First-principles data

r2SCAN+rVV10 predicts that a short-circuited Ru(0001)/Hf$_{0.5}$Zr$_{0.5}$O$_2$(111)/Ru(0001) capacitor with a polar Pca2_1 film (6 cation planes thick, ordered alloy, hcp Ru strained to fit the film, abrupt single-domain model, polarization counted from cubic fluorite, polarized from bottom to top, with one added H atom just above cation plane 4 from the bottom (by its place in the cubic fluorite), one per 45 Å², neutral cell, planes counted from the interface that the polarization points away from) (remark: not checked against measurements) has a local cation–anion polar displacement normal to the interface at cation plane 1 of 0.13 angstrom, a local cation–anion polar displacement normal to the interface at cation plane 2 of 0.16 angstrom, a local cation–anion polar displacement normal to the interface at cation plane 3 of 0.15 angstrom, a local cation–anion polar displacement normal to the interface at cation plane 4 of 0.15 angstrom, a local cation–anion polar displacement normal to the interface at cation plane 5 of 0.27 angstrom and a local cation–anion polar displacement normal to the interface at cation plane 6 of 0.33 angstrom.